Task: estimate the DFT-PBEsol result for the (001) face of RaCrS₂ [P4/nmm] (film thickness 9.1 Å).
Answer: surface energy γ 0.32 J/m2

Q: What does DFT-PBEsol give for the (100) face of Ca₂Ag [I4/mmm] (film thickness 7.3 Å)?
A: The surface energy γ is 0.78 J/m2.

Task: estimate the DFT-r2SCAN result for the (100) face of RhPt₃ [I4/mmm] (film thickness 5.8 Å).
Answer: surface energy γ 2.18 J/m2

Q: What does DFT-r2SCAN give for the (112̄0) face of InAl₃N₂As₂ [P3m1] (film thickness 9.1 Å) (remark: doubtful: it includes the strain energy of another functional's geometry)?
A: The surface energy γ is 0.34 J/m2.

Task: estimate the EAM (force field) result for the (100) face of Ti₈Ta [I4/mmm] (film thickness 8.7 Å).
Answer: surface energy γ 1.48 J/m2

Q: What does DFT-r2SCAN give for the (110) face of Cs₂ThH₂S₄ [P1̄] (film thickness 9.8 Å)?
A: The surface energy γ is 0.35 J/m2.

Task: estimate the PET-OMAD-S (machine-learned potential) result for the (100) face of LaCu₂InGe [P4/nmm] (film thickness 4.3 Å).
Answer: surface energy γ 1.11 J/m2

Q: What does DFT (LDA) give for the (110) face of NiCuAl [I4mm] (film thickness 8.2 Å) (remark: doubtful: it includes the strain energy of another functional's geometry)?
A: The surface energy γ is 2.01 J/m2.

Task: estimate the rev-vdW-DF2 result for the (111) face of L12 Mn₃Sb [Pm3̄m] (film thickness 8.7 Å) (remark: doubtful: it includes the strain energy of another functional's geometry).
Answer: surface energy γ 1.07 J/m2

Q: What does DFT-PBEsol give for the (010) face of CuZn₃Ga [Cmcm] (film thickness 11.5 Å)?
A: The surface energy γ is 1.11 J/m2.

Q: What does DFT-r2SCAN give for the (001) surface of La4RhIn [C2/c] (8.4 Å film)?
A: The surface energy γ is 0.87 J/m2.

Q: What does DFT-r2SCAN give for the (001) surface of Ni4Al [Imma] (17.8 Å film)?
A: The surface energy γ is 2.27 J/m2.

Q: What does DFT-HSE06 give for the (100) face of Ba₂CdB₂O₆ [C2/m] (film thickness 4.2 Å)?
A: The surface energy γ is 0.73 J/m2.

Task: estimate the PET-OMat-S (machine-learned potential) result for the (110) face of Nb₅Ru [P4/mmm] (film thickness 6.8 Å).
Answer: surface energy γ 2.20 J/m2

Task: estimate the DFT-PBEsol result for the (100) face of Co₂Pd₂Ni₃ [Imm2] (film thickness 5.1 Å).
Answer: surface energy γ 2.40 J/m2

Task: estimate the DFT-r2SCAN result for the (101) surface of SrZn2As2 [I4/mmm] (11.5 Å film).
Answer: surface energy γ 0.59 J/m2

Q: What does vdW-DF-C09 give for the (001) surface of Sr5Sn2 [C2/c] (8.4 Å film) (remark: doubtful: it includes the strain energy of another functional's geometry)?
A: The surface energy γ is 0.82 J/m2.

Q: What does DFT-r2SCAN give for the (110) face of TiRuPtAl [P4mm] (film thickness 4.4 Å)?
A: The surface energy γ is 1.82 J/m2.

Task: estimate the DFT-r2SCAN result for the (110) face of Co₃GaAl₂ [P4/mmm] (film thickness 8.0 Å) (remark: doubtful: it includes the strain energy of another functional's geometry).
Answer: surface energy γ 2.16 J/m2

Q: What does BLYP give for the (112̄0) face of AlB2-type tantalum diboride (film thickness 9.3 Å) (remark: doubtful: it includes the strain energy of another functional's geometry)?
A: The surface energy γ is 1.45 J/m2.

Task: estimate the DFT-r2SCAN result for the (100) face of Ir₂Ni [Immm] (film thickness 12.1 Å).
Answer: surface energy γ 2.94 J/m2

Task: estimate the DFT-PBEsol result for the (110) face of Nb₅Mn₄Ru [P4/mmm] (film thickness 4.3 Å).
Answer: surface energy γ 2.58 J/m2

Q: What does HISS+SOC give for the (110) face of La₂Ni₃Si₂ [C2/m] (film thickness 10.4 Å) (remark: doubtful: it includes the strain energy of another functional's geometry)?
A: The surface energy γ is 1.35 J/m2.

Q: What does PET-MAD-S 1.6 (machine-learned potential) give for the (010) face of Sn₂Te₅ [C2/m] (film thickness 6.4 Å)?
A: The surface energy γ is 0.30 J/m2.